Relaxed structures from a DFT study of the fcc Cu(111) / 15.1 O atoms per nm² / fcc Cu(111) junction

They can include metastable forms and reference structures, such as a clean host or a free molecule. Learned potentials proposed many of the starting structures, and made any amorphous part.

One of the parted halves (Cu57O5), relaxed in r2SCAN with the first 24 atoms held:
62
Lattice="8.7589 0 0 -4.3794 7.5854 0 0 0 33" pbc="T T F"
Cu 2.937 0.003 24.063
Cu 7.316 0.003 24.063
Cu 0.747 1.267 24.063
Cu 5.127 1.267 24.063
Cu -1.442 2.531 24.063
Cu 2.937 2.531 24.063
Cu 0.747 3.796 24.063
Cu 5.127 3.796 24.063
Cu -1.442 5.06 24.063
Cu 2.937 5.06 24.063
Cu -3.632 6.324 24.063
Cu 0.747 6.324 24.063
Cu 1.477 0.003 26.128
Cu 5.857 0.003 26.128
Cu -0.713 1.267 26.128
Cu 3.667 1.267 26.128
Cu 1.477 2.531 26.128
Cu 5.857 2.531 26.128
Cu -0.712 3.796 26.128
Cu 3.667 3.796 26.128
Cu -2.902 5.06 26.128
Cu 1.477 5.06 26.128
Cu -0.713 6.324 26.128
Cu 3.667 6.324 26.128
O -0.905 3.093 16.873
O 3.367 5.764 16.927
O 4.331 2.333 16.954
Cu 6.114 2.713 17.14
Cu 3.952 4.109 17.336
Cu 0.246 1.913 17.633
Cu -0.607 4.68 17.647
Cu 4.62 6.888 17.585
Cu 4.538 0.629 17.711
Cu 1.721 6.03 17.653
O 1.519 0.587 17.856
O -0.078 6.394 17.93
Cu 6.969 0.665 18.127
Cu 2.674 2.187 18.115
Cu 1.47 0.031 19.839
Cu 5.844 2.49 19.837
Cu 5.801 5.032 19.841
Cu 3.636 3.772 19.889
Cu -0.728 6.295 19.87
Cu 3.63 6.347 19.893
Cu -0.765 3.792 19.967
Cu 1.491 5.018 19.987
Cu -0.711 1.311 20.089
Cu 3.672 1.252 20.091
Cu 1.403 2.581 20.065
Cu 1.443 7.566 20.069
Cu -2.183 6.325 21.905
Cu 2.174 1.249 22.025
Cu 6.557 1.278 22.036
Cu 4.397 2.544 22.011
Cu 2.215 3.8 22.031
Cu 6.552 3.801 21.969
Cu 0 5.067 21.992
Cu 4.389 5.063 21.955
Cu 2.217 6.312 22.023
Cu -4.35 7.572 22.002
Cu -0.01 7.557 22.043
Cu -0.006 2.555 22.064

One of the parted halves (Cu63O4), relaxed in r2SCAN with the first 24 atoms held:
67
Lattice="8.7589 0 0 -4.3794 7.5854 0 0 0 33" pbc="T T F"
Cu 2.92 0 6.5
Cu 7.299 0 6.5
Cu 0.73 1.264 6.5
Cu 5.109 1.264 6.5
Cu -1.46 2.528 6.5
Cu 2.92 2.528 6.5
Cu 0.73 3.793 6.5
Cu 5.109 3.793 6.5
Cu -1.46 5.057 6.5
Cu 2.92 5.057 6.5
Cu -3.65 6.321 6.5
Cu 0.73 6.321 6.5
Cu 1.46 0 8.564
Cu 5.839 0 8.564
Cu -0.73 1.264 8.564
Cu 3.65 1.264 8.564
Cu 1.46 2.528 8.564
Cu 5.839 2.528 8.564
Cu -0.73 3.793 8.564
Cu 3.65 3.793 8.564
Cu -2.92 5.057 8.564
Cu 1.46 5.057 8.564
Cu -0.73 6.321 8.564
Cu 3.65 6.321 8.564
Cu 4.381 0 10.61
Cu 2.2 1.262 10.622
Cu 6.586 1.273 10.615
Cu 0.004 2.524 10.612
Cu 4.396 2.536 10.615
Cu -2.18 3.793 10.633
Cu 2.197 3.798 10.616
Cu 0.005 5.059 10.622
Cu 4.387 5.061 10.638
Cu -2.175 6.325 10.628
Cu 2.203 6.31 10.622
Cu -4.367 7.577 10.612
Cu 7.311 0.001 12.642
Cu 5.141 1.274 12.644
Cu 2.926 0.001 12.744
Cu 0.735 1.25 12.66
Cu 2.952 2.538 12.652
Cu -1.462 2.556 12.735
Cu 0.735 3.788 12.659
Cu 5.127 3.773 12.706
Cu 2.955 5.034 12.733
Cu -1.442 5.056 12.691
Cu -3.625 6.345 12.699
Cu 0.739 6.324 12.666
Cu 5.871 0.032 14.638
Cu 3.745 1.277 14.644
Cu 1.454 2.505 14.617
Cu -2.926 5.071 14.648
Cu 7.995 1.293 14.666
Cu 1.543 5.01 14.711
Cu 3.642 6.334 14.735
Cu -0.716 3.775 14.77
Cu 3.701 3.807 14.823
Cu -0.747 6.361 14.783
Cu -2.96 7.572 14.882
O 0.068 5.08 16.03
O 3.989 2.563 16.297
Cu 5.336 1.398 16.719
Cu 2.478 1.566 16.669
Cu 1.127 6.394 16.747
O 1.231 0.286 16.808
Cu 8.195 0.27 16.889
O 6.476 0.183 17.446

One of the parted halves (Cu57O6), relaxed in r2SCAN with the first 24 atoms held:
63
Lattice="8.7589 0 0 -4.3794 7.5854 0 0 0 33" pbc="T T F"
Cu 2.937 0.003 24.063
Cu 7.316 0.003 24.063
Cu 0.747 1.267 24.063
Cu 5.127 1.267 24.063
Cu -1.442 2.531 24.063
Cu 2.937 2.531 24.063
Cu 0.747 3.796 24.063
Cu 5.127 3.796 24.063
Cu -1.442 5.06 24.063
Cu 2.937 5.06 24.063
Cu -3.632 6.324 24.063
Cu 0.747 6.324 24.063
Cu 1.477 0.003 26.128
Cu 5.857 0.003 26.128
Cu -0.713 1.267 26.128
Cu 3.667 1.267 26.128
Cu 1.477 2.531 26.128
Cu 5.857 2.531 26.128
Cu -0.712 3.796 26.128
Cu 3.667 3.796 26.128
Cu -2.902 5.06 26.128
Cu 1.477 5.06 26.128
Cu -0.713 6.324 26.128
Cu 3.667 6.324 26.128
O 3.52 2.314 16.666
O -1.859 3.492 16.696
Cu 5.198 2.951 16.796
O 2.959 5.936 17.045
Cu 3.669 0.689 17.438
Cu -0.703 2.406 17.619
Cu -1.668 5.019 17.679
Cu 1.263 6.253 17.66
Cu 3.825 7.364 17.72
Cu 2.382 3.178 17.774
O -0.582 6.517 17.903
Cu 4.307 4.944 17.99
Cu 6.059 1.08 18.051
O 0.506 1.136 18.338
O 0.884 3.893 18.604
Cu 1.431 0.01 19.838
Cu 3.704 1.293 19.925
Cu 7.936 1.265 19.949
Cu 5.838 2.576 19.948
Cu -0.752 3.821 19.895
Cu 5.836 5.054 19.916
Cu -0.763 6.372 19.896
Cu 1.49 2.503 19.998
Cu 3.67 3.763 20.004
Cu 1.513 5.106 20
Cu 3.676 6.287 20.015
Cu 1.465 7.541 20.083
Cu -2.189 6.344 21.945
Cu 0.016 0.018 22.002
Cu 2.197 1.259 21.971
Cu 6.585 1.279 22.019
Cu -0.001 2.542 22.001
Cu 4.389 2.517 22.025
Cu -2.161 3.808 21.991
Cu 2.193 3.783 22.033
Cu 4.402 5.05 22.023
Cu -0.009 5.076 21.984
Cu 2.207 6.302 22.045
Cu -0.015 7.578 22.025

One of the parted halves (Cu63O6), relaxed in r2SCAN with the first 24 atoms held:
69
Lattice="8.7589 0 0 -4.3794 7.5854 0 0 0 33" pbc="T T F"
Cu 2.92 0 6.5
Cu 7.299 0 6.5
Cu 0.73 1.264 6.5
Cu 5.109 1.264 6.5
Cu -1.46 2.528 6.5
Cu 2.92 2.528 6.5
Cu 0.73 3.793 6.5
Cu 5.109 3.793 6.5
Cu -1.46 5.057 6.5
Cu 2.92 5.057 6.5
Cu -3.65 6.321 6.5
Cu 0.73 6.321 6.5
Cu 1.46 0 8.564
Cu 5.839 0 8.564
Cu -0.73 1.264 8.564
Cu 3.65 1.264 8.564
Cu 1.46 2.528 8.564
Cu 5.839 2.528 8.564
Cu -0.73 3.793 8.564
Cu 3.65 3.793 8.564
Cu -2.92 5.057 8.564
Cu 1.46 5.057 8.564
Cu -0.73 6.321 8.564
Cu 3.65 6.321 8.564
Cu 0.025 0 10.605
Cu 2.196 1.259 10.622
Cu 6.587 1.275 10.609
Cu 0.009 2.526 10.628
Cu 4.385 2.536 10.607
Cu -2.172 3.795 10.639
Cu 2.185 3.794 10.625
Cu 0.002 5.05 10.64
Cu 4.384 5.066 10.622
Cu -2.167 6.325 10.632
Cu 2.195 6.32 10.606
Cu 0.007 7.576 10.608
Cu 7.338 0.004 12.62
Cu 5.141 1.282 12.618
Cu 2.948 0.032 12.729
Cu 0.754 1.262 12.693
Cu -1.455 2.545 12.718
Cu 2.944 2.55 12.661
Cu 0.725 3.77 12.727
Cu 5.103 3.78 12.659
Cu 2.932 5.038 12.674
Cu -1.451 5.067 12.729
Cu -3.614 6.318 12.686
Cu 0.747 6.306 12.679
Cu 5.896 0.069 14.589
Cu -0.713 1.287 14.693
Cu 3.803 1.374 14.655
Cu 1.546 2.459 14.73
Cu 1.51 4.941 14.746
Cu 5.747 4.966 14.707
Cu 3.656 6.326 14.653
Cu -0.73 6.435 14.762
Cu -2.958 7.505 14.774
Cu -0.673 3.739 14.895
O 6.36 3.51 15.646
O 2.945 5.289 16.049
Cu 3.412 3.578 16.134
O -0.006 5.26 16.06
Cu 6.206 1.848 16.352
O 4.062 1.943 16.52
Cu 2.54 0.97 16.728
Cu 1.034 6.594 16.739
O -3.204 7.398 16.706
Cu 8.177 0.138 16.89
O 6.443 0.355 17.385

One of the parted halves (Cu57O4), relaxed in r2SCAN with the first 24 atoms held:
61
Lattice="8.7589 0 0 -4.3794 7.5854 0 0 0 33" pbc="T T F"
Cu 2.937 0.003 24.063
Cu 7.316 0.003 24.063
Cu 0.747 1.267 24.063
Cu 5.127 1.267 24.063
Cu -1.442 2.531 24.063
Cu 2.937 2.531 24.063
Cu 0.747 3.796 24.063
Cu 5.127 3.796 24.063
Cu -1.442 5.06 24.063
Cu 2.937 5.06 24.063
Cu -3.632 6.324 24.063
Cu 0.747 6.324 24.063
Cu 1.477 0.003 26.128
Cu 5.857 0.003 26.128
Cu -0.713 1.267 26.128
Cu 3.667 1.267 26.128
Cu 1.477 2.531 26.128
Cu 5.857 2.531 26.128
Cu -0.712 3.796 26.128
Cu 3.667 3.796 26.128
Cu -2.902 5.06 26.128
Cu 1.477 5.06 26.128
Cu -0.713 6.324 26.128
Cu 3.667 6.324 26.128
O 1.282 1.708 17.079
O 0.161 6.751 17.13
O 4.662 2.844 17.234
Cu 4.623 0.962 17.518
Cu 0.406 0.238 17.641
Cu 1.889 6.482 17.604
Cu 4.215 4.562 17.696
O 3.725 6.312 17.706
Cu 2.758 2.5 17.885
Cu 0.068 2.846 17.901
Cu 6.438 3.545 17.882
Cu -0.521 5.226 17.931
Cu 6.938 1.227 18.086
Cu 3.648 6.326 19.827
Cu 5.817 0.004 19.935
Cu -0.795 3.809 19.922
Cu 1.413 5.042 19.857
Cu -2.919 5.06 19.874
Cu 3.629 1.265 19.954
Cu 5.823 2.479 20.016
Cu 1.465 2.552 20.013
Cu 3.623 3.785 19.982
Cu -0.75 6.361 20.037
Cu -2.9 7.582 19.974
Cu -0.645 1.277 20.068
Cu 2.206 6.313 21.944
Cu 4.395 0.008 22.019
Cu 2.19 1.262 22.018
Cu 6.577 1.256 22.029
Cu 4.377 2.536 22.021
Cu 0.002 2.554 22.037
Cu -2.193 3.803 22.01
Cu 2.194 3.815 22.012
Cu 0.013 5.051 22.001
Cu 4.387 5.07 21.964
Cu -2.194 6.312 22.012
Cu 4.385 7.561 22.014

One of the parted halves (Cu63O5), relaxed in r2SCAN with the first 24 atoms held:
68
Lattice="8.7589 0 0 -4.3794 7.5854 0 0 0 33" pbc="T T F"
Cu 2.92 0 6.5
Cu 7.299 0 6.5
Cu 0.73 1.264 6.5
Cu 5.109 1.264 6.5
Cu -1.46 2.528 6.5
Cu 2.92 2.528 6.5
Cu 0.73 3.793 6.5
Cu 5.109 3.793 6.5
Cu -1.46 5.057 6.5
Cu 2.92 5.057 6.5
Cu -3.65 6.321 6.5
Cu 0.73 6.321 6.5
Cu 1.46 0 8.564
Cu 5.839 0 8.564
Cu -0.73 1.264 8.564
Cu 3.65 1.264 8.564
Cu 1.46 2.528 8.564
Cu 5.839 2.528 8.564
Cu -0.73 3.793 8.564
Cu 3.65 3.793 8.564
Cu -2.92 5.057 8.564
Cu 1.46 5.057 8.564
Cu -0.73 6.321 8.564
Cu 3.65 6.321 8.564
Cu 2.189 1.264 10.606
Cu 6.585 1.271 10.621
Cu 0.012 2.533 10.636
Cu 4.378 2.523 10.611
Cu -2.177 3.792 10.629
Cu 2.183 3.795 10.635
Cu 0.011 5.059 10.622
Cu 4.382 5.058 10.614
Cu -2.174 6.318 10.617
Cu 2.202 6.323 10.632
Cu -4.371 7.583 10.616
Cu 0.011 7.582 10.614
Cu 5.148 1.271 12.649
Cu 2.941 0.016 12.653
Cu 7.325 0.008 12.705
Cu 0.743 1.268 12.672
Cu -1.455 2.539 12.715
Cu 2.926 2.528 12.68
Cu 0.719 3.808 12.739
Cu 5.114 3.754 12.661
Cu -1.432 5.047 12.692
Cu 2.942 5.054 12.671
Cu -3.635 6.32 12.667
Cu 0.747 6.322 12.697
Cu 5.803 5.042 14.61
Cu 5.868 0.031 14.704
Cu 8.032 1.218 14.72
Cu 3.706 1.329 14.664
Cu 1.524 2.521 14.748
Cu 3.664 3.771 14.743
Cu -0.733 6.352 14.713
Cu -2.863 7.56 14.707
Cu 1.437 5.103 14.783
Cu 3.69 6.366 14.798
Cu -0.704 3.863 14.871
O 2.929 5.055 15.909
O 0.025 2.392 16.02
Cu 5.628 2.707 16.055
O 5.075 0.987 16.179
O -2.192 4.247 16.205
Cu 0.986 1.088 16.836
Cu 3.538 0.39 16.938
Cu -2.361 5.934 16.866
O -2.382 7.497 17.767

One of the parted halves (Cu57O5), relaxed in r2SCAN with the first 24 atoms held:
62
Lattice="8.7589 0 0 -4.3794 7.5854 0 0 0 33" pbc="T T F"
Cu 2.937 0.003 24.063
Cu 7.316 0.003 24.063
Cu 0.747 1.267 24.063
Cu 5.127 1.267 24.063
Cu -1.442 2.531 24.063
Cu 2.937 2.531 24.063
Cu 0.747 3.796 24.063
Cu 5.127 3.796 24.063
Cu -1.442 5.06 24.063
Cu 2.937 5.06 24.063
Cu -3.632 6.324 24.063
Cu 0.747 6.324 24.063
Cu 1.477 0.003 26.128
Cu 5.857 0.003 26.128
Cu -0.713 1.267 26.128
Cu 3.667 1.267 26.128
Cu 1.477 2.531 26.128
Cu 5.857 2.531 26.128
Cu -0.712 3.796 26.128
Cu 3.667 3.796 26.128
Cu -2.902 5.06 26.128
Cu 1.477 5.06 26.128
Cu -0.713 6.324 26.128
Cu 3.667 6.324 26.128
O 0.478 0.837 17.027
O 3.403 2.531 17.019
O 0.479 4.223 17.027
Cu 7.572 0.411 17.633
Cu 4.609 1.306 17.623
Cu 4.609 3.756 17.624
Cu -1.187 4.65 17.633
Cu 0.939 5.881 17.635
Cu -3.442 6.765 17.637
O 5.832 0.007 17.858
O 5.833 5.054 17.86
Cu 2.19 1.255 18.003
Cu -0.011 2.53 17.996
Cu 2.189 3.805 18.003
Cu 5.838 0.002 19.903
Cu 5.816 2.531 19.915
Cu -2.922 5.059 19.904
Cu -0.722 6.306 19.91
Cu 3.658 6.341 19.91
Cu 1.469 0.005 19.995
Cu -0.735 1.278 19.993
Cu 3.639 1.259 19.99
Cu 1.458 2.531 20.036
Cu -0.735 3.784 19.993
Cu 3.639 3.803 19.99
Cu 1.469 5.057 19.994
Cu 2.203 1.256 22.038
Cu 6.556 1.264 21.991
Cu -0.007 2.531 22.038
Cu 4.391 2.531 22.012
Cu 2.202 3.806 22.037
Cu 6.556 3.799 21.991
Cu 0.003 5.064 22.013
Cu 4.397 5.076 21.988
Cu -2.177 6.306 21.99
Cu 2.203 6.342 21.989
Cu -4.376 7.584 22.014
Cu 0.018 7.572 21.988

One of the parted halves (Cu63O4), relaxed in r2SCAN with the first 24 atoms held:
67
Lattice="8.7589 0 0 -4.3794 7.5854 0 0 0 33" pbc="T T F"
Cu 2.92 0 6.5
Cu 7.299 0 6.5
Cu 0.73 1.264 6.5
Cu 5.109 1.264 6.5
Cu -1.46 2.528 6.5
Cu 2.92 2.528 6.5
Cu 0.73 3.793 6.5
Cu 5.109 3.793 6.5
Cu -1.46 5.057 6.5
Cu 2.92 5.057 6.5
Cu -3.65 6.321 6.5
Cu 0.73 6.321 6.5
Cu 1.46 0 8.564
Cu 5.839 0 8.564
Cu -0.73 1.264 8.564
Cu 3.65 1.264 8.564
Cu 1.46 2.528 8.564
Cu 5.839 2.528 8.564
Cu -0.73 3.793 8.564
Cu 3.65 3.793 8.564
Cu -2.92 5.057 8.564
Cu 1.46 5.057 8.564
Cu -0.73 6.321 8.564
Cu 3.65 6.321 8.564
Cu 4.387 0.001 10.615
Cu 2.188 1.262 10.609
Cu 6.583 1.273 10.624
Cu 0.011 2.53 10.635
Cu 4.377 2.526 10.617
Cu -2.171 3.794 10.628
Cu 2.183 3.792 10.628
Cu 0.014 5.06 10.628
Cu 4.386 5.058 10.603
Cu -2.168 6.318 10.616
Cu 2.201 6.326 10.628
Cu -4.372 7.581 10.623
Cu 5.131 3.767 12.648
Cu 2.946 5.049 12.645
Cu 2.94 0.015 12.671
Cu 7.305 0.023 12.699
Cu 0.736 1.255 12.684
Cu 5.14 1.28 12.665
Cu -1.456 2.538 12.734
Cu 2.911 2.521 12.677
Cu 0.712 3.786 12.723
Cu -1.425 5.045 12.714
Cu -3.615 6.311 12.658
Cu 0.743 6.343 12.686
Cu 5.771 5.038 14.644
Cu 8.035 1.187 14.742
Cu 3.693 1.35 14.683
Cu 3.652 3.816 14.671
Cu 1.507 5.088 14.666
Cu 3.66 6.31 14.674
Cu -0.714 6.353 14.731
Cu -2.869 7.547 14.724
Cu 1.532 2.559 14.774
Cu 1.5 7.565 14.759
Cu -0.685 3.873 14.897
O 0.017 2.381 16.035
Cu 5.586 2.755 16.057
O 5.064 1.023 16.179
O -2.178 4.258 16.235
Cu 0.991 1.089 16.853
Cu -2.351 5.948 16.886
Cu 3.541 0.408 16.956
O -2.373 7.507 17.795

One of the parted halves (Cu57O6), relaxed in r2SCAN with the first 24 atoms held:
63
Lattice="8.7589 0 0 -4.3794 7.5854 0 0 0 33" pbc="T T F"
Cu 2.937 0.003 24.063
Cu 7.316 0.003 24.063
Cu 0.747 1.267 24.063
Cu 5.127 1.267 24.063
Cu -1.442 2.531 24.063
Cu 2.937 2.531 24.063
Cu 0.747 3.796 24.063
Cu 5.127 3.796 24.063
Cu -1.442 5.06 24.063
Cu 2.937 5.06 24.063
Cu -3.632 6.324 24.063
Cu 0.747 6.324 24.063
Cu 1.477 0.003 26.128
Cu 5.857 0.003 26.128
Cu -0.713 1.267 26.128
Cu 3.667 1.267 26.128
Cu 1.477 2.531 26.128
Cu 5.857 2.531 26.128
Cu -0.712 3.796 26.128
Cu 3.667 3.796 26.128
Cu -2.902 5.06 26.128
Cu 1.477 5.06 26.128
Cu -0.713 6.324 26.128
Cu 3.667 6.324 26.128
O 3.528 2.474 16.817
O 0.371 4.302 16.821
Cu 2.049 3.559 16.911
O 0.506 0.883 17.01
Cu 4.624 3.773 17.532
Cu 0.942 5.903 17.535
Cu 7.594 0.474 17.612
Cu 4.674 1.307 17.626
Cu -1.215 4.705 17.627
Cu -3.396 6.816 17.613
O 5.881 0.002 17.943
O 5.808 5.094 17.941
Cu 2.233 1.333 18.015
Cu 0.031 2.606 18.013
O 2.918 5.051 18.783
Cu 5.831 0.018 19.94
Cu 5.828 2.532 19.901
Cu -2.905 5.063 19.937
Cu -0.724 6.314 19.894
Cu 3.7 6.414 19.889
Cu 1.49 0.027 19.982
Cu 3.651 1.25 19.993
Cu -0.726 1.308 19.983
Cu 1.449 2.517 20.037
Cu 3.657 3.72 19.968
Cu -0.747 3.791 19.994
Cu 1.394 5.029 19.963
Cu 2.207 1.262 22.04
Cu 6.561 1.263 21.995
Cu -0.005 2.539 22.041
Cu 4.389 2.534 22.001
Cu 2.2 3.803 22.035
Cu 6.549 3.795 22
Cu 0.007 5.064 22
Cu 4.389 5.071 21.99
Cu -2.18 6.31 21.991
Cu 2.202 6.332 21.99
Cu 0.017 7.567 22
Cu 4.38 7.581 21.998

One of the parted halves (Cu64O5), relaxed in r2SCAN with the first 24 atoms held:
69
Lattice="8.7589 0 0 -4.3794 7.5854 0 0 0 33" pbc="T T F"
Cu 2.92 0 6.5
Cu 7.299 0 6.5
Cu 0.73 1.264 6.5
Cu 5.109 1.264 6.5
Cu -1.46 2.528 6.5
Cu 2.92 2.528 6.5
Cu 0.73 3.793 6.5
Cu 5.109 3.793 6.5
Cu -1.46 5.057 6.5
Cu 2.92 5.057 6.5
Cu -3.65 6.321 6.5
Cu 0.73 6.321 6.5
Cu 1.46 0 8.564
Cu 5.839 0 8.564
Cu -0.73 1.264 8.564
Cu 3.65 1.264 8.564
Cu 1.46 2.528 8.564
Cu 5.839 2.528 8.564
Cu -0.73 3.793 8.564
Cu 3.65 3.793 8.564
Cu -2.92 5.057 8.564
Cu 1.46 5.057 8.564
Cu -0.73 6.321 8.564
Cu 3.65 6.321 8.564
Cu 0.023 0.004 10.637
Cu 4.385 0.005 10.612
Cu 2.193 1.27 10.635
Cu 6.572 1.266 10.618
Cu 0.01 2.526 10.62
Cu 4.381 2.537 10.612
Cu -2.186 3.788 10.629
Cu 2.191 3.796 10.633
Cu 0.011 5.045 10.611
Cu 4.398 5.063 10.62
Cu -2.183 6.32 10.618
Cu 2.201 6.324 10.605
Cu 7.323 0.004 12.645
Cu 0.745 6.314 12.645
Cu 2.926 0.002 12.659
Cu 0.748 1.287 12.744
Cu 5.106 1.287 12.68
Cu -1.438 2.518 12.681
Cu 2.926 2.538 12.692
Cu 0.745 3.773 12.72
Cu 5.119 3.794 12.69
Cu -1.446 5.05 12.656
Cu 2.952 5.078 12.662
Cu -3.628 6.32 12.739
Cu 5.832 0.025 14.637
Cu 3.715 1.268 14.726
Cu 5.81 2.511 14.745
Cu -0.689 3.769 14.73
Cu 3.7 3.835 14.707
Cu 1.474 5.099 14.673
Cu -0.694 6.294 14.666
Cu -0.724 1.287 14.755
Cu -2.928 5.099 14.768
Cu 3.669 6.347 14.786
Cu -2.898 7.526 14.766
Cu 1.427 2.499 14.91
O 6.499 3.769 16.031
O 2.319 3.869 16.033
O 7.309 0.067 16.064
O 2.309 1.064 16.076
Cu -1.248 5.002 16.897
Cu -1.019 7.429 16.891
Cu 1.464 7.093 17.004
Cu 1.134 4.755 17.071
O -0.001 6.13 17.795

One of the parted halves (Cu56O5), relaxed in r2SCAN with the first 24 atoms held:
61
Lattice="8.7589 0 0 -4.3794 7.5854 0 0 0 33" pbc="T T F"
Cu 2.937 0.003 24.063
Cu 7.316 0.003 24.063
Cu 0.747 1.267 24.063
Cu 5.127 1.267 24.063
Cu -1.442 2.531 24.063
Cu 2.937 2.531 24.063
Cu 0.747 3.796 24.063
Cu 5.127 3.796 24.063
Cu -1.442 5.06 24.063
Cu 2.937 5.06 24.063
Cu -3.632 6.324 24.063
Cu 0.747 6.324 24.063
Cu 1.477 0.003 26.128
Cu 5.857 0.003 26.128
Cu -0.713 1.267 26.128
Cu 3.667 1.267 26.128
Cu 1.477 2.531 26.128
Cu 5.857 2.531 26.128
Cu -0.712 3.796 26.128
Cu 3.667 3.796 26.128
Cu -2.902 5.06 26.128
Cu 1.477 5.06 26.128
Cu -0.713 6.324 26.128
Cu 3.667 6.324 26.128
O 1.273 0.842 17.052
O 5.198 3.11 17.05
Cu 0.495 2.392 17.635
Cu 4.246 4.56 17.634
Cu -1.957 3.67 17.695
Cu 4.362 7.32 17.696
Cu 2.824 0.163 17.79
Cu 5.015 1.43 17.791
O -0.166 4.099 17.825
Cu 1.421 5.115 17.791
O 3.094 5.983 17.825
Cu 2.839 2.667 18.103
O 0.208 7.227 18.185
Cu 5.821 0.012 19.895
Cu 8.022 1.264 19.876
Cu 5.863 2.543 19.938
Cu -0.698 3.818 19.897
Cu -2.918 5.062 19.873
Cu -0.733 6.342 19.897
Cu 3.609 6.304 19.896
Cu -2.947 7.571 19.936
Cu 3.616 1.319 20.021
Cu 1.438 2.514 20.049
Cu 3.669 3.803 20.051
Cu 1.48 5.018 20.159
Cu 0 0.008 21.969
Cu 2.187 1.245 22.036
Cu 6.571 1.257 21.96
Cu -0.023 2.536 22.001
Cu 4.407 2.526 22.037
Cu -2.188 3.803 21.967
Cu -0.027 5.063 22.02
Cu 4.394 5.086 21.999
Cu -2.175 6.322 21.959
Cu 2.207 6.351 22.018
Cu 0.01 7.579 21.998
Cu 2.204 3.779 22.082

One of the parted halves (Cu63O5), relaxed in r2SCAN with the first 24 atoms held:
68
Lattice="8.7589 0 0 -4.3794 7.5854 0 0 0 33" pbc="T T F"
Cu 2.92 0 6.5
Cu 7.299 0 6.5
Cu 0.73 1.264 6.5
Cu 5.109 1.264 6.5
Cu -1.46 2.528 6.5
Cu 2.92 2.528 6.5
Cu 0.73 3.793 6.5
Cu 5.109 3.793 6.5
Cu -1.46 5.057 6.5
Cu 2.92 5.057 6.5
Cu -3.65 6.321 6.5
Cu 0.73 6.321 6.5
Cu 1.46 0 8.564
Cu 5.839 0 8.564
Cu -0.73 1.264 8.564
Cu 3.65 1.264 8.564
Cu 1.46 2.528 8.564
Cu 5.839 2.528 8.564
Cu -0.73 3.793 8.564
Cu 3.65 3.793 8.564
Cu -2.92 5.057 8.564
Cu 1.46 5.057 8.564
Cu -0.73 6.321 8.564
Cu 3.65 6.321 8.564
Cu 0.014 0.006 10.63
Cu 2.189 1.261 10.616
Cu 6.59 1.258 10.629
Cu 0.008 2.525 10.634
Cu 4.387 2.529 10.613
Cu -2.183 3.787 10.613
Cu 2.196 3.797 10.62
Cu 0.004 5.053 10.64
Cu 4.387 5.053 10.627
Cu -2.18 6.318 10.612
Cu 2.199 6.327 10.615
Cu 0.017 7.574 10.602
Cu 5.133 1.258 12.64
Cu -1.426 7.576 12.643
Cu 0.762 1.277 12.747
Cu -1.444 2.539 12.692
Cu 2.922 2.551 12.659
Cu 0.759 3.775 12.695
Cu 5.093 3.771 12.694
Cu -1.462 5.039 12.69
Cu 2.932 5.056 12.688
Cu -3.629 6.323 12.66
Cu 0.761 6.319 12.701
Cu 2.95 7.578 12.702
Cu 3.702 1.298 14.588
Cu 5.852 2.579 14.728
Cu 5.847 5.011 14.676
Cu 1.498 5.101 14.722
Cu 3.65 6.331 14.7
Cu -0.753 6.357 14.722
Cu -2.878 7.561 14.719
Cu -0.653 1.244 14.781
Cu -0.726 3.792 14.755
Cu 1.439 7.546 14.777
Cu 1.483 2.497 14.879
O 6.59 1.275 15.865
Cu 3.901 3.632 16.048
O 0.761 3.955 16.061
O 2.978 2.084 16.205
O 4.448 5.353 16.157
Cu 3.134 0.398 16.865
Cu -0.225 5.252 16.85
Cu -2.787 5.955 16.94
O -1.248 6.425 17.774

One of the parted halves (Cu57O5), relaxed in r2SCAN with the first 24 atoms held:
62
Lattice="8.7589 0 0 -4.3794 7.5854 0 0 0 33" pbc="T T F"
Cu 2.937 0.003 24.063
Cu 7.316 0.003 24.063
Cu 0.747 1.267 24.063
Cu 5.127 1.267 24.063
Cu -1.442 2.531 24.063
Cu 2.937 2.531 24.063
Cu 0.747 3.796 24.063
Cu 5.127 3.796 24.063
Cu -1.442 5.06 24.063
Cu 2.937 5.06 24.063
Cu -3.632 6.324 24.063
Cu 0.747 6.324 24.063
Cu 1.477 0.003 26.128
Cu 5.857 0.003 26.128
Cu -0.713 1.267 26.128
Cu 3.667 1.267 26.128
Cu 1.477 2.531 26.128
Cu 5.857 2.531 26.128
Cu -0.712 3.796 26.128
Cu 3.667 3.796 26.128
Cu -2.902 5.06 26.128
Cu 1.477 5.06 26.128
Cu -0.713 6.324 26.128
Cu 3.667 6.324 26.128
O 0.242 0.426 17.031
O 4.622 4.634 17.031
O 1.699 6.325 17.026
Cu 1.907 0.856 17.631
Cu -0.218 2.086 17.635
Cu 4.162 2.975 17.634
Cu 6.288 4.205 17.632
Cu 0.493 5.098 17.627
Cu 0.492 7.551 17.628
O 3.646 1.264 17.854
O -0.731 3.799 17.852
Cu 7.292 0.013 18.014
Cu 2.914 5.052 18.013
Cu -3.64 6.324 18.014
Cu 3.649 1.268 19.9
Cu 1.457 2.529 19.906
Cu 5.836 2.532 19.906
Cu -0.731 3.794 19.898
Cu -0.731 6.323 19.909
Cu 1.462 0 19.995
Cu 5.837 0.006 19.994
Cu 8.023 1.268 19.995
Cu 3.643 3.794 19.995
Cu -2.918 5.062 19.995
Cu 1.458 5.056 19.992
Cu 3.646 6.324 20.043
Cu 0.014 0.015 22.041
Cu 4.367 0.003 21.989
Cu 2.205 1.283 21.987
Cu 6.573 1.27 22.01
Cu 0.014 2.545 21.987
Cu 4.394 2.517 21.987
Cu -2.174 3.779 21.987
Cu 2.193 3.792 22.01
Cu 4.393 5.047 22.041
Cu -0.012 5.059 21.989
Cu -2.18 6.324 22.01
Cu 2.182 6.324 22.041
